CuBP2Se6 (space group No. 1) / r²SCAN+rVV10 / D_calc: 4.48 g cm⁻³ / cohesive energy per atom: 3.45 eV/atom
Ba2SrI5Br (space group No. 6) / r²SCAN+rVV10 / D_calc: 5.09 g cm⁻³ / decomposition energy ΔEd (compound minus competing phases): 17 meV per atom / cohesive energy per atom: 3.80 eV/atom
CaReMnB6 (space group Imm2), no spin / PBE / D_calc: 6.67 g cm⁻³ / cohesive energy per atom: 6.06 eV/atom / electronic density of states at the Fermi level N(EF): 0.45 per eV per atom
ZrSnS3 (space group Pnma) / r²SCAN / D_calc: 4.07 g cm⁻³ / decomposition energy ΔEd (compound minus competing phases): -18 meV per atom / cohesive energy per atom: 4.85 eV/atom; vs expt.: density = 4.302 g/cm³ (orthorhombic, calculated from X-ray cell)
lithium zirconium nitride (space group No. 164) / r²SCAN / D_calc: 4.38 g cm⁻³ / cohesive energy per atom: 5.00 eV/atom
dipotassium trisulfide (space group No. 36) / r²SCAN / D_calc: 2.12 g cm⁻³ / decomposition energy ΔEd (compound minus competing phases): -24 meV per atom / cohesive energy per atom: 3.07 eV/atom; vs expt.: density = 2.12 g/cm³ (directly measured, not X-ray density)
AgMn(SO4)2 (space group No. 12) / r²SCAN+U / D_calc: 3.83 g cm⁻³ / electronic density of states at the Fermi level N(EF): 0.05 per eV per atom
RbHgNbF6 (space group No. 216) / r²SCAN / D_calc: 3.76 g cm⁻³ / decomposition energy ΔEd (compound minus competing phases): 59 meV per atom / cohesive energy per atom: 4.41 eV/atom
Lu2AgCuSe4 (space group No. 10) / r²SCAN / D_calc: 7.62 g cm⁻³ / decomposition energy ΔEd (compound minus competing phases): 24 meV per atom / cohesive energy per atom: 4.53 eV/atom
K2MgPb (space group Cmcm) / r²SCAN / D_calc: 3.22 g cm⁻³ / decomposition energy ΔEd (compound minus competing phases): -52 meV per atom / cohesive energy per atom: 1.80 eV/atom
FeRh5 (space group No. 164) / r²SCAN / D_calc: 11.65 g cm⁻³ / cohesive energy per atom: 5.33 eV/atom / electronic density of states at the Fermi level N(EF): 1.134 per eV per atom
T′-type La-326 / PBE / D_calc: 6.78 g cm⁻³ / decomposition energy ΔEd (compound minus competing phases): 66 meV per atom / cohesive energy per atom: 6.22 eV/atom / electronic density of states at the Fermi level N(EF): 0.33 per eV per atom
YSF (space group P63mc) / r²SCAN / D_calc: 3.97 g cm⁻³ / cohesive energy per atom: 5.97 eV/atom; vs expt.: YSF (hexagonal β, P63/mmc): density = 3.97 g/cm³ (X-ray density)
CsRbKP (space group No. 216) / r²SCAN / D_calc: 3.39 g cm⁻³ / decomposition energy ΔEd (compound minus competing phases): 30 meV per atom / cohesive energy per atom: 1.71 eV/atom
AuBrF (space group No. 12) / rev-vdW-DF2 / D_calc: 7.33 g cm⁻³ / decomposition energy ΔEd (compound minus competing phases): 15 meV per atom
HgCr2F6 (space group No. 227) / r²SCAN+U / D_calc: 5.16 g cm⁻³ / decomposition energy ΔEd (compound minus competing phases): 53 meV per atom